Hg3Se2Te (#164), in the Pb3Se2Te lattice
functional: MS2
mean density of states in a window of roughly ±0.2 eV centred on EF: 0.626 states/eV per atom

NiAs-type FeS (P63/mmc), on the lattice of FeSe
functional: PW91
mean density of states in a window of roughly ±0.2 eV centred on EF: 1.322 states/eV per atom
spin polarization P close to the Fermi level: -43.21 %
maximum site-projected spin moment: 2.807 μB
measured: unstrained FeS (NiAs type, P63/mmc): ordered moment = 4 μB (for Fe)

InC (#225), in the InN lattice
functional: PBEsol
mean density of states in a window of roughly ±0.2 eV centred on EF: 0.475 states/eV per atom
⟨vF⟩: 8.338 10⁵ m/s
GH: 78.82 GPa
Hill-averaged Young's modulus: 209.2 GPa
elastic constant C11: 357.4 GPa
elastic constant C12: 124.2 GPa

TiMo2Al (Fm-3m), on the lattice of TiRu2Al
functional: LDA
mean density of states in a window of roughly ±0.2 eV centred on EF: 1.190 states/eV per atom
⟨vF⟩: 3.648 10⁵ m/s